Calculations on HfBa$_4$O$_6$ (R$\bar{3}$c) with r2SCAN meta-GGA yield a centroid of the Ba-projected phonon DOS of 101 cm⁻¹, a centroid of the Hf-projected phonon DOS of 153 cm⁻¹ and a centroid of the O-projected phonon DOS of 326 cm⁻¹.
With r2SCAN+rVV10, we obtain for Eu$_4$As$_2$O (I4/mmm) a centroid of the Eu-projected phonon DOS of 84 cm⁻¹, a centroid of the As-projected phonon DOS of 120 cm⁻¹ and a centroid of the O-projected phonon DOS of 308 cm⁻¹.
With r2SCAN meta-GGA, we obtain for RuBi$_2$CaO$_8$ (P2/m) a centroid of the Ca-projected phonon DOS of 240 cm⁻¹, a centroid of the Bi-projected phonon DOS of 133 cm⁻¹, a centroid of the Ru-projected phonon DOS of 237 cm⁻¹ and a centroid of the O-projected phonon DOS of 371 cm⁻¹.
Calculations on TiGd$_2$O$_5$ (P2$_1$/c) with r2SCAN meta-GGA yield a centroid of the Gd-projected phonon DOS of 136 cm⁻¹, a centroid of the Ti-projected phonon DOS of 378 cm⁻¹ and a centroid of the O-projected phonon DOS of 405 cm⁻¹.
Calculations on NiHfSi (F$\bar{4}$3m) with r2SCAN meta-GGA yield a centroid of the Hf-projected phonon DOS of 139 cm⁻¹, a centroid of the Ni-projected phonon DOS of 229 cm⁻¹ and a centroid of the Si-projected phonon DOS of 311 cm⁻¹.
With r2SCAN meta-GGA, we obtain for PtSiSb (Pbca) a centroid of the Pt-projected phonon DOS of 130 cm⁻¹, a centroid of the Si-projected phonon DOS of 320 cm⁻¹ and a centroid of the Sb-projected phonon DOS of 147 cm⁻¹.
With r2SCAN meta-GGA, we obtain for VTaC$_2$ (R$\bar{3}$m) a centroid of the Ta-projected phonon DOS of 152 cm⁻¹, a centroid of the V-projected phonon DOS of 226 cm⁻¹ and a centroid of the C-projected phonon DOS of 607 cm⁻¹.
Calculations on OsLiF$_6$ (R$\bar{3}$) with r2SCAN meta-GGA yield a centroid of the Li-projected phonon DOS of 319 cm⁻¹, a centroid of the Os-projected phonon DOS of 195 cm⁻¹ and a centroid of the F-projected phonon DOS of 331 cm⁻¹.